First-principles data

Q: What does r2SCAN+D3(BJ)-ATM+SOC give for gamma-Nb4N3?
A: The density of states within about 0.2 eV of the Fermi level is 0.361 states/eV per atom.

Task: estimate the DFT (PBEsol) result for PtNi2Si3 in P4/mmm.
Answer: density of states within about 0.2 eV of the Fermi level 0.264 states/eV per atom

Q: What does mBEEF give for Ge5Si2C in P3m1?
A: The density of states within about 0.2 eV of the Fermi level is 0.056 states/eV per atom.

Task: estimate the WC result for Ti2ZnN MAX phase (-1% equibiaxial strain in (0001)).
Answer: density of states within about 0.2 eV of the Fermi level 0.585 states/eV per atom

Task: estimate the WC result for RhPdCuAl in F-43m (+1% biaxial strain in the (111) plane).
Answer: density of states within about 0.2 eV of the Fermi level 0.283 states/eV per atom and mean Fermi velocity 6.207 10⁵ m/s

Q: What does r2SCAN meta-GGA give for ZrNb2CN2 in I4/mmm?
A: The density of states within about 0.2 eV of the Fermi level is 0.382 states/eV per atom, the Drude plasma energy (mean over directions) is 7.113 eV, the Drude plasma energy (in the basal plane) is 8.257 eV, the Drude plasma energy (along c) is 3.929 eV, the resistivity times mean free path, ρλ (mean over directions) is 7.815 10⁻¹⁶ Ω m² and the resistivity times mean free path, ρλ (in the basal plane) is 5.942 10⁻¹⁶ Ω m².

Q: What does r2SCAN meta-GGA give for TbRu2B2 in I4/mmm (uniaxial strain ∥ [110]: -1%)?
A: The density of states within about 0.2 eV of the Fermi level is 1.240 states/eV per atom, the spin polarisation near the Fermi level is -62.99 % and the largest spin moment on one atom is 5.992 μB.

Q: What does DFT (PBEsol) give for B2 TiCo (sheared by +6.75% between the [001] and [110] axes)?
A: The density of states within about 0.2 eV of the Fermi level is 1.095 states/eV per atom, the mean Fermi velocity is 3.135 10⁵ m/s, the spin polarisation near the Fermi level is 15.75 %, the largest spin moment on one atom is 0.784 μB, the energy relative to the unstrained cell is 12.83 meV/atom and the shear stress is 4.585 GPa.

Task: estimate the r2SCAN+SOC result for Lu3Sb2S in P-3m1 (constrained to the Sc3Sb2S lattice).
Answer: density of states within about 0.2 eV of the Fermi level 0.233 states/eV per atom

Q: What does DFT (PBEsol) give for TiNb5N3 in Cm?
A: The density of states within about 0.2 eV of the Fermi level is 0.345 states/eV per atom, the shear modulus (Hill average) is 136.0 GPa, the Young's modulus (Hill average) is 348.8 GPa, the Poisson's ratio (Hill average) is 0.282, the longitudinal speed of sound in a polycrystal is 7.542 km/s and the transverse speed of sound in a polycrystal is 4.153 km/s.

Q: What does WC give for W2Ta in Cmmm?
A: The density of states within about 0.2 eV of the Fermi level is 0.431 states/eV per atom.

Task: estimate the vdW-DF2 result for ScCu4Ga in Cmmm (on the lattice of YCu4Ga).
Answer: density of states within about 0.2 eV of the Fermi level 0.543 states/eV per atom